{"formula": "MgZn2Ga5", "sg": "Immm, #71", "xc": "r²SCAN", "cell volume per atom [Å³ per atom]": 17.9}
{"formula": "V6O5F19", "sg": "P1", "xc": "r2SCAN+U+rVV10", "3d-projected electron count per V site in the occupied bands": 2.7, "vanadium 3d band centre (filled states only, valence band top at zero) [eV]": -4.59, "2p-projected electron count per O site in the occupied bands": 4.5, "oxygen 2p band centre (filled states only, valence band top at zero) [eV]": -3.31, "2p-projected electron count per F site in the occupied bands": 5.4, "fluorine 2p band centre (filled states only, valence band top at zero) [eV]": -3.67}
{"formula": "Rb2U2ZrSe6", "sg": "C2/m, #12", "xc": "r2SCAN+rVV10", "NN Zr–Se separation [Å]": 2.74, "NN U–Se separation [Å]": 2.91, "NN Rb–Se separation [Å]": 3.39}
{"formula": "Zr5Bi3N", "sg": "P63/mcm", "xc": "r²SCAN", "volume-normalized absorption cross section of a small nanosphere in water (400–700 nm) [μm²/μm³]": 15, "volume-normalized absorption cross section of a small nanosphere in water (700–1350 nm) [μm²/μm³]": 4.6}
{"formula": "Sc2AgAl3", "sg": "P-6m2", "xc": "r²SCAN", "average atomic basin volume of scandium from Bader analysis [Å^3]": 12.1, "average atomic basin volume of silver from Bader analysis [Å^3]": 27.6, "average atomic basin volume of aluminum from Bader analysis [Å^3]": 19.6}
{"formula": "C18H18O2", "sg": "P-1", "xc": "r2SCAN+rVV10", "mean Bader charge on carbon atoms [e]": 0.09, "mean Bader charge on hydrogen atoms [e]": 0.05, "mean Bader charge on oxygen atoms [e]": -1.20}
{"formula": "Mn5Rh", "sg": "Cmmm, #65", "xc": "r²SCAN", "mean Bader charge on manganese atoms [e]": 0.24, "mean Bader charge on rhodium atoms [e]": -1.21}
{"formula": "Ba3Mg2Sb4", "sg": "C2/m, #12", "xc": "HSE", "theoretical energy band gap [eV]": 0.00}
{"formula": "Pt5Cu", "sg": "Cmmm, #65", "xc": "r²SCAN", "shear modulus μ [GPa]": 79.2, "Young's modulus [GPa]": 215, "Poisson ratio (ν)": 0.36, "volumetric mass density [g/cc]": 19.5, "bulk modulus under hydrostatic loading [GPa]": 254, "elastic anisotropy (universal index)": 0.37}
{"formula": "Ba2LaAg5O6", "sg": "C2/m, #12", "xc": "r²SCAN", "CBM effective mass [m_0]": 0.89}
{"formula": "NH4PO3", "sg": "P2_12_12_1, #19", "xc": "r2SCAN+rVV10 shifted to the HSE06 gap", "refractive index in the long-wavelength limit": 1.54, "electronic dielectric constant": 2.38, "refractive index at a wavelength of 589 nm": 1.55, "optical anisotropy Δn in the long-wavelength limit": 0.032, "birefringence Δn at 589 nm": 0.033, "Abbe coefficient": 84, "measured": "NH4PO3 (monoclinic): refractive index = 1.505 (single crystal, at 589 nm, greatest principal value)"}
{"formula": "Cu2Au2Ga", "sg": "C2/c", "xc": "r²SCAN", "second-order elastic constant C11 [GPa]": 173, "second-order elastic constant C12 [GPa]": 123, "second-order elastic constant C13 [GPa]": 118, "second-order elastic constant C22 [GPa]": 180, "second-order elastic constant C23 [GPa]": 124, "second-order elastic constant C33 [GPa]": 199}